Computed values

- HfGe3Si2N8 (R3m), neutral Si vacancy (6-fold site), 28-atom cell: DFT (LDA) net spin magnetisation per cell 0.024 Bohr magnetons, largest local magnetic moment (spin contribution) 0.030 Bohr magnetons
- lithium iridium oxide Li3IrO4 (#2), neutral oxygen vacancy (next to 2 Ir and 4 Li), 32-atom supercell: DFT-PBEsol net spin magnetisation per cell 0.000 Bohr magnetons, largest local magnetic moment (spin contribution) 0.797 Bohr magnetons
- strontium tin oxide SrSnO3 (#74), silver at the tin position, 12.5% Ag substitution: DFT-PBEsol net spin magnetisation per cell 1 Bohr magnetons, largest local magnetic moment (spin contribution) 0.299 Bohr magnetons
- BaMgS2O8 (#148), vanadium at the sulfur position, 25% V substitution: r2SCAN+D3(BJ) net spin magnetisation per cell 1 Bohr magnetons, largest local magnetic moment (spin contribution) 0.306 Bohr magnetons
- calcium iridium germanide Ca3Ir2Ge4 (#12), iron at the iridium position, substitution level 1/8: vdW-DF2 (remark: doubtful) net spin magnetisation per cell 0.050 Bohr magnetons, largest local magnetic moment (spin contribution) 0.061 Bohr magnetons
- BaSrGa4O8 (Imm2), Pb substituting for Ga, 1 in 8: DFT (LDA) net spin magnetisation per cell 0.987 Bohr magnetons, largest local magnetic moment (spin contribution) 0.185 Bohr magnetons
- tantalum chromium aluminum carbide TaCrAlC (#187), neutral aluminum self-interstitial, 32-atom supercell: DFT-PBEsol (remark: doubtful) net spin magnetisation per cell 4.519 Bohr magnetons
- Na4Ag2PSb (Amm2), Ge substituting for Sb, 1 in 4: DFT-PBEsol (remark: doubtful: the moment doesn't fit the electron count, so bands are partly filled on this k-mesh) net spin magnetisation per cell 0.723 Bohr magnetons, largest local magnetic moment (spin contribution) 0.149 Bohr magnetons
- diamond cubic Si (#227), substitutional cobalt atom, substitution level 1/32: vdW-DF2 net spin magnetisation per cell 1 Bohr magnetons, largest local magnetic moment (spin contribution) 0.601 Bohr magnetons
- potassium lead iridium hydride KPbIrH6 (#156), neutral potassium vacancy, 72-atom supercell: AM05 (remark: doubtful: the moment doesn't fit the electron count, so bands are partly filled on this k-mesh) net spin magnetisation per cell 0.590 Bohr magnetons, largest local magnetic moment (spin contribution) 0.095 Bohr magnetons
- ilmenite NiTiO3 (#148), lead at the titanium position, substitution level 1/8: DFT (r2SCAN) (remark: not the ground state) net spin magnetisation per cell 16 Bohr magnetons, largest local magnetic moment (spin contribution) 1.658 Bohr magnetons
- gamma-Ni2SiO4, carbon at the nickel position, substitution level 1/16: r2SCAN+rVV10 net spin magnetisation per cell 30 Bohr magnetons, largest local magnetic moment (spin contribution) 1.688 Bohr magnetons
- InAl2NP2 (#119), carbon at the nitrogen position, substitution level 1/5: optB86b-vdW net spin magnetisation per cell 0.989 Bohr magnetons, largest local magnetic moment (spin contribution) 0.283 Bohr magnetons
- portlandite (CaH2O2), neutral calcium vacancy, 45-atom supercell: HLE17 net spin magnetisation per cell 2 Bohr magnetons, largest local magnetic moment (spin contribution) 0.232 Bohr magnetons
- strontium tin oxide Sr2SnO4 (#138), sodium at the tin position, substitution level 1/4: DFT-PBEsol net spin magnetisation per cell 3 Bohr magnetons, largest local magnetic moment (spin contribution) 0.555 Bohr magnetons
- magnesium manganese sulfide Mg5MnS6 (#12), neutral fluorine in an interstitial position, 36-atom supercell: r2SCAN+rVV10 net spin magnetisation per cell 14 Bohr magnetons, largest local magnetic moment (spin contribution) 4.470 Bohr magnetons
- barium zirconium titanium oxide Ba3ZrTi2O9 (#164), neutral titanium vacancy, 30-atom supercell: DFT-PBEsol net spin magnetisation per cell 4 Bohr magnetons, largest local magnetic moment (spin contribution) 0.544 Bohr magnetons
- Sr3SiO5 (#140), potassium at the strontium position (8-fold site), substitution level 1/12: DFT (r2SCAN) net spin magnetisation per cell 1 Bohr magnetons, largest local magnetic moment (spin contribution) 0.336 Bohr magnetons
- 2H-WS2 (P63/mmc), Pb substituting for W, 1 in 8: r2SCAN+rVV10 (remark: doubtful: the moment doesn't fit the electron count, so bands are partly filled on this k-mesh) net spin magnetisation per cell 1.019 Bohr magnetons, largest local magnetic moment (spin contribution) 0.185 Bohr magnetons
- akimotoite (MgSiO3) (R-3), Fe substituting for Mg, 1 in 8: TASK net spin magnetisation per cell 3.999 Bohr magnetons, largest local magnetic moment (spin contribution) 3.689 Bohr magnetons
- Cd7S3SeTe3 (#8), bismuth at the tellurium position (site 1 of 3), substitution level 1/9: r2SCAN+D4 (remark: doubtful: the moment doesn't fit the electron count, so bands are partly filled on this k-mesh) net spin magnetisation per cell 0.750 Bohr magnetons, largest local magnetic moment (spin contribution) 0.204 Bohr magnetons
- MnPt3O6 (Cmmm), neutral O vacancy (3-fold site), 30-atom cell: DFT (r2SCAN) (remark: not the ground state; doubtful: the moment doesn't fit the electron count, so bands are partly filled on this k-mesh) net spin magnetisation per cell 13.81 Bohr magnetons, largest local magnetic moment (spin contribution) 4.368 Bohr magnetons
- BaThP2O8 (#15), neutral thorium-on-barium antisite defect, 48-atom supercell: r2SCAN+D3(BJ)-ATM net spin magnetisation per cell 2 Bohr magnetons, largest local magnetic moment (spin contribution) 0.861 Bohr magnetons
- Mg2SiO4 (#164), platinum at the magnesium position (site 2 of 2), 12.5% Pt substitution: DFT-PBEsol net spin magnetisation per cell 2 Bohr magnetons, largest local magnetic moment (spin contribution) 1.217 Bohr magnetons
- β-TeO3, beryllium at the tellurium position, substitution level 1/8: DFT-PBEsol net spin magnetisation per cell 4 Bohr magnetons, largest local magnetic moment (spin contribution) 0.534 Bohr magnetons
- Fe-Co-Ni compound Fe3CoNi8 (#65), neutral iron-on-nickel antisite defect (site 1 of 3), 24-atom supercell: DFT-PBEsol net spin magnetisation per cell 31.59 Bohr magnetons, largest local magnetic moment (spin contribution) 2.789 Bohr magnetons, density of electronic states g(E) within roughly 0.4 eV on either side of the Fermi level 0.844 states/eV per atom, spin polarization near the Fermi level -52.52 %
- silver cobalt gallium fluoride AgCo2GaF8 (#65), zinc at the silver position, substitution level 1/4: r2SCAN+rVV10 (remark: not the ground state) net spin magnetisation per cell 23 Bohr magnetons, largest local magnetic moment (spin contribution) 2.602 Bohr magnetons
- vanadium selenide VSe2, neutral vanadium vacancy in a sheet, 36-atom supercell: optPBE-vdW (remark: doubtful: the moment doesn't fit the electron count, so bands are partly filled on this k-mesh) net spin magnetisation per cell 4.847 Bohr magnetons, largest local magnetic moment (spin contribution) 0.613 Bohr magnetons
- BaCO3 (#40), sodium at the barium position, substitution level 1/6: DFT-PBEsol net spin magnetisation per cell 1 Bohr magnetons, largest local magnetic moment (spin contribution) 0.067 Bohr magnetons
- K2RuO2F4 (#12), neutral potassium vacancy, 36-atom supercell: DFT (r2SCAN) net spin magnetisation per cell 1 Bohr magnetons, largest local magnetic moment (spin contribution) 0.182 Bohr magnetons
- CsH2SI (#11), tellurium at the iodine position, substitution level 1/6: DFT (r2SCAN) net spin magnetisation per cell 1.002 Bohr magnetons, largest local magnetic moment (spin contribution) 0.458 Bohr magnetons
- Al5PSb4 (#160), lead at the aluminum position (site 1 of 5), substitution level 1/20: r2SCAN+rVV10 (remark: doubtful: the moment doesn't fit the electron count, so bands are partly filled on this k-mesh) net spin magnetisation per cell 0.556 Bohr magnetons, largest local magnetic moment (spin contribution) 0.081 Bohr magnetons